{"formula": "Ga dangling bond (backed by three N) with added Cl near the interface of Al2O3 on Al0.25Ga0.75N(0001)", "case": "at a depth of 0.8 Å in Al₀.₂₅Ga₀.₇₅N, measured from interface 1 between its Ga face (0001) and Al₂O₃", "xc": "HISS", "remark": "one site in one model; the site was built around H, so may be tight; a lower structure may be missing; not checked against measurements", "energy released on binding a free Cl atom, with the defect in charge state +1 both before and after [eV]": -0.05, "energy released on binding a free Cl atom, with the defect in charge state 0 both before and after [eV]": 3.07, "binding energy relative to an isolated Cl atom with the Fermi level at midgap of Al₀.₂₅Ga₀.₇₅N (positive = bound) [eV]": 1.89, "binding energy with respect to free atomic chlorine for a Fermi level at the Al₀.₂₅Ga₀.₇₅N conduction-band edge (positive means favourable) [eV]": 2.47}
{"formula": "a free-standing (11-20) film of 10 cation layers cut from wurtzite (P63mc) AlN", "case": "with 3 H2O taken up on each face per 27 Å² cell", "xc": "r2SCAN+rVV10", "remark": "the same calculation in HSE06 missed its lab check; sensitive to the arrangement of H; the k-mesh can miss a band edge", "mean bulk-based ionization potential (IP) of the top and bottom surfaces [eV]": 6.20}
{"formula": "R3m InGaZnO₄ with 25% of the Ga atoms replaced by W (3.1×10²¹ cm⁻³)", "case": "Ga and Zn on separate crystal planes, periodically arranged neutral dopants, cell fixed to the undoped r2SCAN one, site point group m, spin-orbit interaction omitted", "xc": "HSE06 on r2SCAN geometries", "remark": "not checked against measurements; another form is close in energy, and other methods may prefer it; dopant states pin the Fermi level, so the carrier count is an estimate", "mean energy of the second-lowest majority-spin W d level in the conduction band (above the valence band edge) [eV]": 3.57, "bottom of the second-lowest majority-spin W d level in the conduction band (above the valence band edge) [eV]": 3.46, "top of the second-lowest majority-spin W d level in the conduction band (above the valence band edge) [eV]": 3.62, "filling of the second-lowest majority-spin W d level in the conduction band [%]": 96, "share on W of the second-lowest majority-spin W d level in the conduction band [%]": 72}
{"formula": "silicon", "case": "(C_Si–Cᵢ) defect complex, most stable configuration of each charge state", "xc": "hybrid DFT (HSE06)", "remark": "the spin is unsure; a charge isn't stable at this strain", "(0/-1) transition level above the valence band maximum under -2% biaxial (001) in-plane strain, for the lowest-energy orientation [eV]": 0.891, "(0/-1) transition level above the valence band maximum under +2% biaxial (001) in-plane strain, for the lowest-energy orientation [eV]": 0.813}
{"formula": "CH₃CH₂CH₃/Ir(111)", "xc": "r2SCAN+rVV10//rev-vdW-DF2", "remark": "the same calculation in rev-vdW-DF2 missed its lab check", "chemisorption or physisorption energy (negative if bound) [eV]": -0.55, "formation energy w.r.t. CH₄(g) + H₂(g) [eV]": 0.96}
{"formula": "InGaZnO₄ (amorphous, low density, 5.53 g/cm³)", "case": "O atom (bonded to 1 In, 1 Ga and 1 Zn at 1.84 to 2.06 Å), quenched, defect-free, sample ID 5", "xc": "HSE06 on r2SCAN geometries", "remark": "such values missed their lab check; a learned potential made the glass", "¹⁷O NMR quadrupolar coupling parameter C_Q [MHz]": 5.16}
{"formula": "freestanding (001)-oriented ZrO₂ thin film 3 cation layers thick, cut from the ferroelectric orthorhombic Pca2_1 phase", "case": "polar axis along c, clean surfaces, labeled by the as-cut polarization", "xc": "one-shot HSE06 on r2SCAN+rVV10 orbitals and geometries", "remark": "not checked against measurements; the film left that phase as it relaxed, and what it became depends on the search", "surface excess energy per unit area relative to the parent crystal, averaged over both sides [J/m²]": 1.259, "excess energy over the monoclinic bulk crystal (space group P21/c) [meV per cation]": 761.4}
{"formula": "bare W(110)", "case": "reaction Ru(EtCp)2 → Ru(EtCp)* + EtCp* (Ru(EtCp)2 = bis(ethylcyclopentadienyl)ruthenium) at a full inhibitor layer of acetic acid (bound by AcOH → C2H3O2* + ½ H2; 7.4 per nm²), less one molecule per cell,, 1.48 nm² cell, gas at 10 Pa", "xc": "transition-state theory on optB88-vdW//r2SCAN+rVV10", "remark": "not checked against measurements; from a constrained structure, not a true saddle; the final products' energy is unknown; the inhibitors move aside, over an unknown barrier; with estimated vibrations", "lg(r_net / s⁻¹) per site, competing pathways excluded, T = 150 °C": -106.2, "lg(r_net / s⁻¹) per site, competing pathways excluded, T = 250 °C": -86.2, "lg(r_net / s⁻¹) per site, competing pathways excluded, T = 350 °C": -72.7}
{"formula": "TiSi2", "sg": "Fddd", "case": "F trapped at a vacancy of Si, F next to 2 Ti and 1 Si", "xc": "DFT (r2SCAN)", "remark": "not checked against measurements", "Eb of interstitial F to the vacancy (no ZPE, Eb > 0 for attraction) [eV]": 3.02, "binding energy Eb between the vacancy and the F interstitial (zero-point vibrations included, positive if binding is favourable) [eV]": 3.03}
{"formula": "SiI₂N(C(CH₃)(NCH(CH₃)₂))(CH(CH₃)₂)/NiSi(111) (Ni/Si-terminated)", "xc": "RPBE//rev-vdW-DF2", "remark": "the same calculation in rev-vdW-DF2 missed its lab check", "formation energy relative to CH₄(g), NH₃(g), SiH₄(g), HI(g) and H₂(g) [eV]": 6.97}
{"formula": "dissociative ionization of gaseous MnI₃ into MnI₂ + I⁺ + 2 e⁻ by electron impact", "xc": "CCSD(T)//ωB97X-D3(BJ)", "remark": "not checked against measurements; includes a large, rough spin-orbit shift", "thermochemical threshold Eth(0 K) [eV]": 10.92}
{"formula": "cyclo[C(C(CH₃)₂)CHCHC(CH₃)(O)CHCH](ads) → cyclo[C(C(CH₂)(CH₃))CHCHC(CH₃)(O)CHCH](ads) + H(ads) on Ru(10-11)", "xc": "r2SCAN+rVV10//rev-vdW-DF2", "remark": "not checked against measurements", "reaction energy at infinite separation of the adsorbed species [eV]": -0.58}
{"formula": "Hf on Ta's site in amorphous Ta36Si14N50", "case": "mean over sites", "xc": "RPBE on r2SCAN geometries", "remark": "not checked against measurements; a learned potential made the glass; only 1 site gave a value; sites were chosen for an easy hop of the host's atom", "defect-pair binding energy with a neighbouring V_Ta (positive: attractive, negative: repulsive) [eV]": 0.48, "Em into a neighbouring V_Ta [eV]": 0.52, "Ea(vacancy hop) − Ea(Ta self-hop), from barrier difference minus vacancy binding [eV]": -0.98}
{"formula": "the gas-phase dissociative ionization e⁻ + POCl3 → POCl2 + Cl⁺ + 2 e⁻", "xc": "B2GP-PLYP-D3(BJ)//ωB97X-D3(BJ)", "remark": "not checked against measurements", "thermochemical threshold Eth(0 K) [eV]": 16.48}
{"formula": "β-Ga2O3", "sg": "C2/m", "case": "interstitial C, net spin 0 μB at charge +2 and 1 μB at charge +1", "xc": "hybrid DFT (HSE06)", "remark": "one charge is never the lowest (negative U)", "generalised configuration coordinate offset ΔQ between the +2 and +1 charge states [amu^½ Å]": 2.42, "max. atomic displacement, +2/+1 [angstrom]": 0.19}
{"formula": "reaction SnFI(g) + e⁻ → SnI⁺(g) + F(g) + 2e⁻", "xc": "PBE0-D3(BJ)//ωB97X-D3(BJ)", "remark": "not checked against measurements", "thermochemical threshold Eth(0 K) [eV]": 11.85}
{"formula": "gas-phase reaction Fe(CO)4(CNMe) → Fe(CO)3(CNMe) + CO", "case": "CNMe: methyl isocyanide", "xc": "PBE0-D3(BJ)", "d(Fe-C) to the leaving ligand in the reactant [angstrom]": 1.782, "total Wiberg-Mayer bond order to the dissociating ligand": 0.81, "relaxed bond force constant k_relaxed for the bond that dissociates [N/m]": 309, "net Bader charge on the leaving group in the reactant [e]": -0.15, "De (frozen fragment geometries) [kJ mol⁻¹]": 256}
{"formula": "rs-AlN with 18.8% Zr and 6.25% charge-compensating vacancies on the cation sites", "case": "zero stress, one Al₃₆Zr₉N₄₈ special quasirandom structure (SQS)", "xc": "DFT (PBEsol)", "remark": "not checked against measurements", "cell parameter a [angstrom]": 4.189}
{"formula": "CF + CF dissociation channel of the isolated C₂F₂ molecule", "case": "parent molecule: difluoroacetylene", "xc": "B2GP-PLYP-D3(BJ)//ωB97X-D3(BJ)", "remark": "not checked against measurements", "0 K bond dissociation energy [eV]": 4.92}
{"formula": "lithium tantalate", "sg": "R3c, #161", "case": "LiNbO₃-type phase, under pure shear stress on (0001) along [2-1-10]", "xc": "DFT (PBEsol)", "remark": "not checked against measurements", "engineering shear strain at peak shear stress [%]": 14}
{"formula": "tetragonal PbTiO3", "sg": "P4mm", "case": "Zn on Ti's site, with the pure elements as reservoirs", "xc": "hybrid DFT (HSE06)", "remark": "a hybrid suits this metal reservoir poorly; not checked against measurements", "midgap formation energy [eV]": 5.67, "most stable charge state with the Fermi level at midgap [e]": -2, "defect formation energy at the valence band maximum (q = -2) [eV]": 8.81}
{"formula": "aqueous equilibrium [Ru(H2O)6]³⁺ + P2O7⁴⁻ ⇌ [Ru(P2O7)(H2O)4]⁻ + 2 H2O", "case": "ligand, in any protonation state: pyrophosphate", "xc": "r2SCAN-D4/SMD//B3LYP-D4 with no outer waters", "remark": "the same calculation in ωB97M-V/SMD missed its lab check; the method's mean absolute error on like measurements is 8.8 log units", "common logarithm of the equilibrium binding constant at 25 °C": 52.1}
{"formula": "amorphous Ta2O5 with 4.7 OH per nm²", "case": "reaction O-H* + Hf(NMe2)4 → O-Hf(NMe2)3* + HNMe2 (Hf(NMe2)4 = tetrakis(dimethylamido)hafnium) at a full inhibitor layer of acetic acid (bound by AcOH + OH* → C2H3O2* + H2O; 3.9 per nm²), less one molecule per cell,, 1.27 nm² cell, gas at 10 Pa", "xc": "transition-state theory on optB88-vdW//r2SCAN+rVV10", "remark": "not checked against measurements; from a constrained structure, not a true saddle; one patch of a glass that a learned potential made; the separated products may be too high; the slab has a lower form; with estimated vibrations", "lg(r_net / s⁻¹) per site, competing pathways excluded, T = 150 °C": 4.1, "lg(r_net / s⁻¹) per site, competing pathways excluded, T = 250 °C": 4.1, "lg(r_net / s⁻¹) per site, competing pathways excluded, T = 350 °C": 4.0}
{"formula": "the reaction CH3N(CH2)CH3* + O* → CH3N(CH2)CH2* + OH* on Mo(110)", "xc": "r2SCAN+rVV10//rev-vdW-DF2", "remark": "the same calculation in rev-vdW-DF2 missed its lab check", "ETS − EIS, with the reactants adsorbed separately as the initial state [eV]": 1.35}
{"formula": "o-Hf₀.₂₅Zr₀.₇₅O₂ (Pca2₁, polar) with 1.56% of O sites vacant and uncompensated", "case": "zero stress, single Zr₂₄Hf₈O₆₃ SQS, single domain, axis 1 ∥ long axis, axis 3 ∥ P (fluorite reference)", "xc": "DFT (PBEsol)", "remark": "not checked against measurements", "elastic stiffness C11 [GPa]": 371, "elastic stiffness C22 [GPa]": 373, "elastic stiffness C33 [GPa]": 351, "elastic stiffness C23 [GPa]": 123, "elastic stiffness C13 [GPa]": 113, "elastic stiffness C12 [GPa]": 149}
{"formula": "H_i close to the Si(001)–Si₄O₅N₂ boundary", "case": "5.5 Å deep in the Si from interface 1, bonds to 2 Si at charge +1 vs. 1 Si at charge -1", "xc": "HISS", "remark": "one site in one model; a metastable level in HSE06; the same calculation in HSE06 missed its lab check", "+1/0 CTL with respect to the VBM of Si [eV]": 1.15}
{"formula": "amorphous ternary oxide containing gallium and zinc in a mole ratio of 1 to 5", "case": "Ga atom (bonded to 4 O at 1.80 to 1.87 Å) (the higher in coupling of 2 such), quenched, defect-free, sample ID 1", "xc": "r2SCAN with semicore states", "remark": "such values missed their lab check; a learned potential made the glass", "C_Q (e²qQ/h) of ⁷¹Ga [MHz]": 17.2}
{"formula": "clean α-Al₂O₃(0001) slab", "case": "Si atom (in Br3Si; bonded to 3 Br, and to 3 O and Al of the surface) of reacted SiBr4 (split into Br3Si (on Al and O) and Br (on Al)), θ = 0.73 nm⁻²", "xc": "HSE06 ΔSCF on r2SCAN+rVV10 geometries", "remark": "not checked against measurements; other products may be lower", "shift in Si 2p3/2 core ionisation energy relative to silicon attached to 4 Br in SiBr₄ gas [eV]": -0.88}
{"formula": "H interstitial in amorphous In-Ga-Zn-O (In:Ga:Zn = 5:1:3)", "case": "averaged over samples, EF at the CBM, relative to ½H₂", "xc": "DFT (r2SCAN)", "remark": "a learned potential made the glass; not checked against measurements", "ΔEf of the most stable configuration among the sites, q = +1 [eV]": -1.61, "defect formation energy at the lowest-energy site (q = -1, only the hydride counted for q = -1) [eV]": 0.97}
{"formula": "gaseous SnH3(OH)", "case": "name: trihydrido(hydroxo)tin", "xc": "ωB97M-V//ωB97X-D3(BJ)", "remark": "the ion is at best metastable", "Sn 5p character of the added electron's orbital in the geometry-optimised anion [%]": 47, "Sn 5s character of the added electron's orbital in the geometry-optimised anion [%]": 16, "O 2p character of the added electron's orbital in the geometry-optimised anion [%]": 15, "H 1s character of the added electron's orbital in the geometry-optimised anion [%]": 15, "proportion of the additional electron's orbital in the relaxed negative ion not described by the free atoms' occupied shells [%]": 5, "rms radius of the anion orbital holding the extra electron after geometry relaxation [angstrom]": 2.2}
{"formula": "clean cobalt (0001) surface", "case": "MoF6 adsorbed, supercell area of 0.84 nm²", "xc": "transition-state theory on r2SCAN+rVV10", "Arrhenius activation energy of molecular desorption at 250 °C [eV]": 1.74, "log10 of the attempt frequency for molecular desorption in s⁻¹ at 250 °C": 15.7, "log10 of the rate coefficient for molecular desorption in s⁻¹ at 150 °C": -5.1, "log10 of the rate coefficient for molecular desorption in s⁻¹ at 250 °C": -1.1, "log10 of the rate coefficient for molecular desorption in s⁻¹ at 350 °C": 1.6, "log10 of the rate coefficient for molecular desorption in s⁻¹ at 450 °C": 3.5}
{"formula": "dual cation-doped m-Hf₀.₅Zr₀.₅O₂ (P21/c) with Al on 6.25% and Ge on 3.12% of cation sites and charge-compensating vacancies on 1.56% of O sites", "case": "zero stress, one Zr₁₅Hf₁₄Al₂GeO₆₃ special quasirandom structure (SQS)", "xc": "r2SCAN+rVV10", "remark": "not checked against measurements", "mean high-frequency relative permittivity": 4.61}